Compound	Space group	Case	Functional	Remark	Result	measured
V4CN3	Pm-3m	-1.2% uniaxial strain along [001]	DFT (PBEsol)	-	D(E) averaged from about 0.2 eV below to about 0.2 eV above EF 0.709 states/eV per atom; σ (uniaxial, tension positive) -9.013 GPa	-
NbWCN	Pmm2	+2.25% shear strain between [001] and [010]	rev-vdW-DF2	-	D(E) averaged from about 0.2 eV below to about 0.2 eV above EF 0.116 states/eV per atom	-
CoPtB	No. 46	-	r2SCAN meta-GGA	-	D(E) averaged from about 0.2 eV below to about 0.2 eV above EF 0.563 states/eV per atom; spin polarization near the Fermi level -49.55 %; largest on-site spin moment 1.518 Bohr magnetons	-
beta-CoGa	-	-3.6% uniaxial strain along [110]	WC	-	D(E) averaged from about 0.2 eV below to about 0.2 eV above EF 0.550 states/eV per atom; average vF 3.256 10⁵ m/s	-
LuNi₂Si₂	No. 139	-	r2SCAN meta-GGA	-	D(E) averaged from about 0.2 eV below to about 0.2 eV above EF 0.577 states/eV per atom	-
In₅Sn	No. 155	-1% biaxial strain in the (0001) plane	DFT-LDA	doubtful: the k-mesh, or the interpolation on it, may be too coarse	D(E) averaged from about 0.2 eV below to about 0.2 eV above EF 0.502 states/eV per atom	-
Cu2CdSiO4	P-3m1	-	PBE+D3(BJ)	-	D(E) averaged from about 0.2 eV below to about 0.2 eV above EF 0.445 states/eV per atom	-
AgGaSn₂O₆	No. 146	-	DFT (PBEsol)	doubtful	D(E) averaged from about 0.2 eV below to about 0.2 eV above EF 0.050 states/eV per atom	-
HfZrVTe₆	No. 156	+4.5% uniaxial strain along [1-100], other dimensions held	DFT-LDA	-	D(E) averaged from about 0.2 eV below to about 0.2 eV above EF 0.524 states/eV per atom; spin polarization near the Fermi level 42.15 %; largest on-site spin moment 1.300 Bohr magnetons	-
WPF	No. 187	-	DFT-LDA	-	D(E) averaged from about 0.2 eV below to about 0.2 eV above EF 0.915 states/eV per atom	-
HfTi₂VSi₄	No. 25	at 2 GPa	TPSS	-	D(E) averaged from about 0.2 eV below to about 0.2 eV above EF 0.530 states/eV per atom	-
Cr₂PbGeI₂	-	isolated sheet, +0.5% biaxial strain in its plane	DFT (PBE)	doubtful	D(E) averaged from about 0.2 eV below to about 0.2 eV above EF 0.409 states/eV per atom; spin polarization near the Fermi level 66.96 %	-
D019 Ti₃Sn	-	+1.5% shear strain between [11-20] and [0001]	DFT (PBE)	-	D(E) averaged from about 0.2 eV below to about 0.2 eV above EF 1.036 states/eV per atom	-
NiCu2Zn	P4/mmm	+1.6% uniaxial strain along [110]	revPBE	-	D(E) averaged from about 0.2 eV below to about 0.2 eV above EF 0.287 states/eV per atom; average vF 6.341 10⁵ m/s	-
delta-TiN	-	-	DFT (PBEsol)	-	D(E) averaged from about 0.2 eV below to about 0.2 eV above EF 0.401 states/eV per atom; average vF 7.338 10⁵ m/s; Hill shear modulus 199.2 GPa; E_Hill 490.2 GPa; elastic constant C11 645.2 GPa; elastic constant C12 132.3 GPa	shear modulus = 173 GPa (Brillouin scattering), Young's modulus = 450 GPa (298 K), C11 = 625 GPa (cubic), C12 = 165 GPa (cubic)
CuSbTe₂	No. 156	-	r2SCAN meta-GGA	-	D(E) averaged from about 0.2 eV below to about 0.2 eV above EF 0.411 states/eV per atom; average vF 4.289 10⁵ m/s	-